Computed values

At the r2SCAN level, Sn substituting for Al at the Σ3 (112)[1-10] symmetric tilt grain boundary in CsCl-type RhAl (one solute atom per 0.87 nm²) (remark: not checked against measurements) shows a solute binding energy at the most stable site relative to a substitutional site in bulk RhAl, negative if bound of -0.89 eV.